Calculated properties

Q: What does r2SCAN meta-GGA give for the hexagonal CGa3Ta5 (21-30) surface in P6_3/mcm?
A: The vacuum work function is 4.71 eV.

Q: What does r2SCAN meta-GGA give for the cubic CDy3Pb (210) surface in Pm-3m?
A: The vacuum work function is 3.23 eV.

Task: estimate the r2SCAN meta-GGA result for the cubic BGeSc3 (310) surface in Pm-3m.
Answer: vacuum work function 3.25 eV

Q: What does r2SCAN meta-GGA give for the trigonal CaN3Zr2 (10-12) surface in P-3m1?
A: The vacuum work function is 1.92 eV.

Task: estimate the r2SCAN meta-GGA result for the (210) surface of LiAgSb in F-43m.
Answer: vacuum work function 4.52 eV

Q: What does r2SCAN meta-GGA give for the orthorhombic AuCu2 (151) surface in Cmmm?
A: The vacuum work function is 4.82 eV.

Task: estimate the r2SCAN meta-GGA result for the rhombohedral TiW3 (01-15) surface in R-3m.
Answer: vacuum work function 4.37 eV

Task: estimate the r2SCAN meta-GGA result for the cubic CoMg (110) surface in Fd-3m.
Answer: vacuum work function 3.44 eV

Task: estimate the r2SCAN meta-GGA result for the (10-12) surface of AlB2-type MgB2 in P6/mmm.
Answer: vacuum work function 3.52 eV

Task: estimate the r2SCAN meta-GGA result for the orthorhombic Cu2GeSTe2 (100) surface in Imm2.
Answer: vacuum work function 5.22 eV

Task: estimate the r2SCAN meta-GGA result for the orthorhombic AlB4Y (131) surface in Cmmm.
Answer: vacuum work function 4.00 eV

Task: estimate the r2SCAN meta-GGA result for the (311) surface of FeNi2 in Cmmm.
Answer: vacuum work function 4.98 eV